Simulation summary

Crystal	Space group	Theory	Result
intermetallic Ca₃Zn₁₁	Immm	r2SCAN	electron occupation of the 3d subshell per zinc atom 10; centre of gravity of the occupied Zn 3d states with respect to the Fermi energy -7.52 eV
Ba4SbPO	I4mm	r²SCAN+rVV10	band gap pressure coefficient -42.4 meV/GPa; computed band gap volume deformation potential 1.70 eV; computed logarithmic volume derivative of the minimum direct bandgap 1.70 eV; bulk modulus 39.9 GPa